First-principles data

At the rev-vdW-DF2 level, the elementary step *Ni(tmeda)Cl2 + *Al(C2H5)2 → *Ni(tmeda)Cl + *Al(C2H5)2Cl on NiAl(110) (Al/Ni-terminated) (tmeda: tetramethylethylenediamine) (remark: further bonds break past the saddle) shows a Ni–Cl distance in the transition state, breaking bond of 2.56 Å, a Cl-Al bond length in the transition state (forming bond) of 2.66 Å, an imaginary frequency of the transition state (magnitude, rigid slab) of 41 cm-1, a Q_ads^TS (Bader, net) of -0.22 e and an E_ZPE(TS) − E_ZPE(IS) of 0.00 eV.